Simulation summary

Calculations on a defect pair of a Mn dopant on a Ga site and an In dopant on a Ga site (Mn_Ga–In_Ga) in wurtzite gallium nitride (charge -1, spin 5/2, about Cs symmetry, nucleus: Ga with 4 N at 1.90 to 1.96 Å, 3.18 Å from the atom with the most spin, mean of 2 alike) with PBEsol on HSE06 geometries yield an e²qQ/h for ⁶⁹Ga of -12.1 MHz and a spin density integrated over the atom's Voronoi cell of 0.015 electrons.
With r2SCAN on HSE06 geometries, we obtain for a defect pair of a Be dopant on a Ga site and an Al dopant on a Ga site (Be_Ga–Al_Ga) in monoclinic gallium(III) oxide (charge 0, spin 1/2, on the Ga site with 4 O at a mean 1.84 Å and the Ga site with 6 O at a mean 2.00 Å, about C1 symmetry, nucleus: Ga with 6 O at 1.92 to 2.08 Å, 2.08 Å from the atom with the most spin, the lower in isotropic coupling's size of 2 such) an e²qQ/h for ⁶⁹Ga of 18.4 MHz and a spin density integrated over the atom's Voronoi cell of -0.007 electrons.
With r2SCAN on HSE06 geometries, we obtain for F on O's site next to Ga on Al's site in theta-Al2O3 [C2/m] (charge 0, spin 1/2, on the Al site with 4 O at a mean 1.77 Å and the O site with 3 Al at a mean 1.83 Å, about Cs symmetry, nucleus: Ga with 3 O at 1.87 to 1.89 Å, part of the defect and with the most spin) (remark: this charge is never the stable one) an e²qQ/h for ⁶⁹Ga of 15.0 MHz and a spin density integrated over the atom's Voronoi cell of 0.453 electrons.
Calculations on a defect pair of a S dopant on an O site and a Ga dopant on a Si site (S_O–Ga_Si) in α-quartz silica [P3221] (charge 0, spin 1/2, about C1 symmetry, nucleus: Ga with 3 O at 1.76 to 1.79 Å and 1 S at 2.34 Å, part of the defect, 2.34 Å from the atom with the most spin) with r2SCAN on HSE06 geometries yield an e²qQ/h for ⁶⁹Ga of 52.7 MHz and a spin density integrated over the atom's Voronoi cell of -0.008 electrons.
With HSE06, we obtain for a defect pair of a Ga dopant on a Zr site and a C dopant on an O site (Ga_Zr–C_O) in monoclinic zirconium dioxide [P21/c] (charge 0, spin 1/2, on the O site with 3 Zr at a mean 2.09 Å, about C1 symmetry, nucleus: Ga with 3 O at 1.86 to 1.99 Å and 1 C at 1.92 Å, part of the defect, 1.92 Å from the atom with the most spin) (remark: this charge is never the stable one) an e²qQ/h for ⁶⁹Ga of -56.1 MHz, an EFG asymmetry parameter η of 0.41, a spin density integrated over the atom's Voronoi cell of 0.006 electrons, a s-projected spin magnetization within the atom's PAW sphere of -0.008 electrons, a PAW-sphere p spin population of the atom of -0.001 electrons and an atomic d spin population ρd (PAW sphere) of 0.008 electrons.